Simulation summary

Sr2Ni3AuSb4 in C222, As substituting for Sb (site 1 of 3), 1 in 12 by DFT-r2SCAN -> lattice parameter a 6.437 Å, b-axis lattice constant 6.439 Å, unit-cell parameter c 10.35 Å, average of the 4 shortest interatomic distances from the doping site 2.455 Å, volumetric strain based on volume per atom -1.328 %
Ga$_3$InP$_3$Sb(11$\bar{2}$0) in No. 156, 8.1 Å film by DFT-HSE06 -> electron affinity χ 3.6 eV
Al$_3$Co$_2$(001) in No. 139, 14.1 Å film by DFT-r2SCAN -> DOS within ~0.2 eV of E$_F$ 0.247 states/eV per atom, spin polarization near the Fermi level 53.59 %, largest atomic spin magnetic moment 0.824 Bohr magnetons
Nb$_2$TaC$_3$ in No. 129 by PET-OMAD-S (machine-learned potential) -> lowest optical phonon frequency at Γ (imaginary shown as negative) 76.03 1/cm
silver orthotellurate(11$\bar{2}$0) in No. 148, 10.3 Å film by DFT-PBEsol -> nearest-neighbor distance averaged over all atoms 2.038 Å, film thickness (nucleus to nucleus) 9.018 Å, shortest interatomic distance 1.921 Å
Al$_4$Co in No. 139, gallium-on-aluminum substitution (Ga$_{\mathrm{Al}}$) (12-fold site), 1 in 36 by DFT-HSE06 -> DOS within ~0.4 eV of E$_F$ 0.324 states/eV per atom
Co2Ni2Cu3 in R-3m by EAM (force field) -> average volume per atom 11 Å³ per atom
Pt$_2$HfMgSb$_2$(110) in No. 122, 8.9 Å film by DFT-HSE06 (remark: doubtful: it includes the strain energy of another functional's geometry) -> E$_{surf}$ 1.4 J/m^2
Zn$_4$Be$_2$SeTe$_5$ in No. 8, neutral selenium-on-tellurium antisite defect (Se$_{\mathrm{Te}}$) (site 2 of 5), 36-atom cell by DFT-HSE06 -> calculated maximum gap around the Fermi energy 2.358 eV, calculated occupied-unoccupied gap 2.358 eV
Al$_7$Ag$_5$ in No. 6, neutral aluminum monovacancy (V$_{\mathrm{Al}}$) (site 1 of 5), 24-atom cell, Al-rich by DFT-r2SCAN -> energy of formation 0.5 eV
Ca2LaAl9 in C2/m, neutral Ca vacancy, 36-atom cell, from the pure elements by PET-OMat-S (machine-learned potential) -> energy of formation 2.1 eV
Sn$_3$S$_4$Se$_2$ in No. 146, freestanding sheet, 2 layers by MS-PBEl (remark: doubtful) -> electron affinity χ 4.8 eV
Sr2Pt4Si3 in C2, neutral Pt-on-Si antisite (4-fold site), 36-atom cell, from the pure elements by AM05 (remark: doubtful: it includes the strain energy of another functional's geometry) -> energy of formation 1.7 eV
Sr5RhAg2 in P-1, Ru substituting for Rh, 1 in 4 by DFT-HSE06 -> substitution energy E$_{sub}$ 2.1 eV
BiCaBaBr in No. 166 by DFT-PBEsol -> lowest optical phonon frequency at Γ (imaginary shown as negative) 38.04 1/cm
AgPbAsS3 in P21/c, (001) surface, 10.9 Å film by DFT-PBEsol -> calculated minimum direct energy gap 1.575 eV
Y$_8$As$_4$PSe$_3$ in No. 166, neutral phosphorus-on-arsenic antisite defect (P$_{\mathrm{As}}$) (site 1 of 2), 32-atom cell by r2SCAN+D3(BJ)-ATM -> DOS within ~0.4 eV of E$_F$ 0.281 states/eV per atom
In$_2$AlGa$_6$Ag$_3$La$_3$ in No. 22 by DFT-r2SCAN -> crystal density 7.327 g cm⁻³, nearest-neighbor distance averaged over all atoms 2.714 Å, lattice parameter a 6.180 Å, b-axis lattice constant 11.19 Å, unit-cell parameter c 18.55 Å, average nearest-neighbor distance around Al (CN = 4) 2.617 Å
Al$_2$Ga$_3$InN$_6$(10$\bar{1}$0) in No. 157, 14.5 Å film by DFT-PBEsol -> electron affinity χ 4.1 eV
CuLaMgP$_2$ in No. 156 by DFT-HSE06 -> average volume per atom 21 Å³ per atom
In$_4$Rh$_2$Sc$_3$ in No. 174, aluminum-on-indium substitution (Al$_{\mathrm{In}}$) (12-fold site), 1 in 12 by optB88-vdW -> DOS within ~0.4 eV of E$_F$ 0.564 states/eV per atom
Ni$_3$Pd(11$\bar{2}$0) in No. 166, 3.9 Å film by vdW-DF2 -> net magnetic moment μ 0.6 Bohr magnetons per atom
OsPbBaO$_6$ in No. 5 by DFT-PBEsol -> average volume per atom 17 Å³ per atom
SnVS$_4$ in No. 31 by r2SCAN+D3(BJ) -> average volume per atom 21 Å³ per atom
Mo$_6$W$_3$V$_2$Nb(010) in No. 65, 9.4 Å film by MS-PBEl -> calculated bandgap 0.0 eV
WTa$_2$Zr$_2$C$_5$ in No. 8, neutral carbon monovacancy (V$_{\mathrm{C}}$) (site 3 of 5), 30-atom cell, from the pure elements by optB88-vdW (remark: doubtful: it includes the strain energy of another functional's geometry) -> energy of formation 1.1 eV
W$_6$P$_5$N in No. 189 by rSCAN (remark: doubtful: it includes the strain energy of another functional's geometry) -> mixing energy relative to WN and WP in the P$\bar{6}$m2 structure 121.7 meV/atom
Sn$_4$CuNi$_2$ in No. 166 by DFT-PBEsol -> DOS within ~0.2 eV of E$_F$ 0.350 states/eV per atom, isotropic shear modulus μ (Hill approximation) 46.69 GPa, E$_{Hill}$ 121.6 GPa, elastic stiffness constant C$_{11}$ 155.9 GPa, elastic stiffness constant C$_{12}$ 78.11 GPa, elastic stiffness constant C$_{13}$ 70.82 GPa
Hf2Zr2S5Te3 in Pm by r2SCAN+D3(BJ)-ATM -> average volume per atom 26 Å³ per atom
Al$_6$NbTi in No. 123 by PBEsol+DMFT -> max. long-lived d moment (PM state) 0.190 Bohr magnetons, largest instantaneous d-shell magnetic moment 1.721 Bohr magnetons, quasiparticle mass enhancement 1.103
Zr$_2$CN in No. 156, neutral carbon monovacancy (V$_{\mathrm{C}}$) (site 3 of 3), 36-atom cell, from the pure elements by DFT-r2SCAN -> energy of formation 1.7 eV
Rh$_3$MnSc$_2$(100) in No. 65, 4.4 Å film by DFT-r2SCAN -> vacuum work function 4.1 eV